Simulation summary

With SOGGA, we obtain for the (10-10) surface of Mg3Y3Rh2Zn (P-62m) (6.4 Å film) (remark: doubtful) a density of states within about 0.2 eV of the Fermi level of 0.756 states/eV per atom. With DFT-r2SCAN, we obtain for MgInSnBi (P4mm, No. 99) a density of states within about 0.2 eV of the Fermi level of 0.432 states/eV per atom. Calculations on LaSc<sub>2</sub>Ga<sub>2</sub> (I4/mmm, No. 139) with DFT-HSE06 yield a density of states within about 0.2 eV of the Fermi level of 0.506 states/eV per atom. With vdW-DF-cx, we obtain for NbPt<sub>2</sub> (I4/mmm, No. 139) a density of states within about 0.2 eV of the Fermi level of 0.486 states/eV per atom and a mean Fermi velocity of 4.641 10⁵ m/s. With DFT-HSE06, we obtain for a (100) slab of SrPtAuAl<sub>5</sub> (Imm2, No. 44) (6.2 Å film) (remark: doubtful) a density of states within about 0.2 eV of the Fermi level of 0.311 states/eV per atom. With DFT-HSE06, we obtain for Sc<sub>2</sub>Ge (P4/nmm, No. 129) a density of states within about 0.2 eV of the Fermi level of 0.343 states/eV per atom. With DFT-r2SCAN, we obtain for a (110) slab of RhCu<sub>4</sub>Zn<sub>5</sub> (P4/mmm, No. 123) (8.3 Å film) a density of states within about 0.2 eV of the Fermi level of 0.376 states/eV per atom. Calculations on a (101) slab of RhPdBi<sub>4</sub> (P4/mmm, No. 123) (3.9 Å film) with r2SCAN+SOC (remark: doubtful: the k-mesh, or the interpolation on it, may be too coarse) yield a density of states within about 0.2 eV of the Fermi level of 0.446 states/eV per atom. Calculations on the (110) surface of Zr4CN3 (P4/mmm) (9.2 Å film) with DFT (LDA) yield a density of states within about 0.2 eV of the Fermi level of 0.297 states/eV per atom. Calculations on a (11-20) slab of Ba<sub>2</sub>Rh (P-3m1, No. 164) (4.4 Å film) with BEEF-vdW yield a density of states within about 0.2 eV of the Fermi level of 1.087 states/eV per atom. With DFT (LDA), we obtain for a (010) slab of WPt<sub>2</sub> (Immm, No. 71) (3.9 Å film) a density of states within about 0.2 eV of the Fermi level of 1.218 states/eV per atom. With DFT-PBEsol, we obtain for a (11-20) slab of Y<sub>4</sub>InSnC<sub>2</sub> (P-6m2, No. 187) (5.4 Å film) a density of states within about 0.2 eV of the Fermi level of 0.468 states/eV per atom. With DFT (LDA), we obtain for Ir<sub>2</sub>Rh (P-3m1, No. 164) a density of states within about 0.2 eV of the Fermi level of 1.022 states/eV per atom and a mean Fermi velocity of 6.169 10⁵ m/s. With DFT-HSE06, we obtain for a (001) slab of YAu<sub>2</sub> (I4/mmm, No. 139) (13.4 Å film) a density of states within about 0.2 eV of the Fermi level of 0.535 states/eV per atom. With HSEsol, we obtain for the (100) surface of Ba4LaO5 (I4) (8.5 Å film) a density of states within about 0.2 eV of the Fermi level of 0.180 states/eV per atom. With DFT-r2SCAN, we obtain for Mg<sub>2</sub>Pd<sub>4</sub>AuBi (R-3m, No. 166) a density of states within about 0.2 eV of the Fermi level of 0.361 states/eV per atom.